α-cristobalite SiO2(101) surface with 4.9 single silanol groups per nm², band of the Si-O stretch of O bonded to Hf and Si (mixed with the Hf-O stretch of O bonded to Hf and Si; one mode per cell) at the reacting site before the step O-HfCl3* + glycol → O-HfCl2(OCH2CH2OH)* + HCl (earlier: HfCl4 binds at O-H and loses Cl as HCl), cell covering 1.6 square nanometres by rev-vdW-DF2 → mean length of the stretching bonds 1.631 Å